According to r2SCAN meta-GGA, CaY₂Ag₂O₅ (space group P3m1) has a net spin moment of 0.00 μB/atom.
At the r2SCAN meta-GGA level, ScGaHfO₅ (space group Cc) shows a net spin moment of 0.00 μB/atom.
According to r2SCAN+U, Ni₂In₄O₉ (space group Cmcm) has a net spin moment of 0.00 μB/atom.
At the r2SCAN meta-GGA level, MnCoGa (space group Pnma) shows a net spin moment of 0.00 μB/atom.
At the r2SCAN meta-GGA level, Fe3CoSb4 (space group P-3m1) shows a net spin moment of 0.00 μB/atom.
At the r2SCAN+rVV10 level, CdTe (cadmium telluride) (space group Pnnm) shows a net spin moment of 0.00 μB/atom.
According to GGA-PBEsol, Ca2Fe3RhAs4 (space group P42/mcm) has a net spin moment of 0.00 μB/atom.
At the r2SCAN meta-GGA level, Co₅Ge (space group C2/m) shows a net spin moment of 1.46 μB/atom.